[HSE06 on r²SCAN geometries] a-InGaZnO4 cooled at a rate of 270 × 10¹² K/s, Ga atom (bonded to 4 O at 1.80 to 1.88 Å), no defects, quench #8 (remark: such values missed their lab check; a learned potential made the glass): C_Q (e²qQ/h) of ⁷¹Ga = -17.3 MHz